First-principles data

At the r²SCAN+D3(BJ) level, CdCl₂ (cadmium chloride) (No. 166) (remark: doubtful) shows a hole mass (harmonic mean over directions) of 1.288 m_e.

According to PBE+D3(BJ), Hf₃S₅Se (No. 8) has a hole mass (harmonic mean over directions) of 0.409 m_e.

At the GGA-PBEsol level, LuNbO₄ (lutetium niobate) (No. 13) shows a hole mass (harmonic mean over directions) of 1.656 m_e.

At the r²SCAN+D3(BJ) level, TiCl₄ (titanium(IV) chloride) (No. 15) (remark: doubtful) shows a hole mass (harmonic mean over directions) of 1.430 m_e.

According to optB88-vdW, Cd₆SeS₅ (No. 8) has a hole mass (harmonic mean over directions) of 0.244 m_e.

According to DFT-LDA, MgSn₅O₆ (No. 8) has a hole mass (harmonic mean over directions) of 0.838 m_e.

At the AM05 level, BaNaCuO₂ (No. 15) (remark: doubtful) shows a hole mass (harmonic mean over directions) of 1.885 m_e.

At the GGA-PBE level, ordered Sn₀.₂₅Ge₀.₇₅S₀.₅Te₀.₅ (No. 6) (remark: doubtful) shows a hole mass (harmonic mean over directions) of 0.383 m_e.

At the r²SCAN+D3(BJ) level, a 2D slab of ordered GaSe₀.₅S₀.₅ (No. 156) (2L) shows a hole mass (harmonic mean over directions) of 3.319 m_e.

At the PBE+D3(BJ) level, ordered In₀.₅Ga₀.₅BiO₃ (No. 146) shows a hole mass (harmonic mean over directions) of 2.813 m_e.

At the PW91 level, ordered PbS₀.₂Se₀.₄Te₀.₄ (No. 160) (remark: doubtful) shows a hole mass (harmonic mean over directions) of 0.115 m_e.

At the optB88-vdW level, Pb4S2SeTe (P2/m) (remark: doubtful) shows a hole mass (harmonic mean over directions) of 0.135 m_e.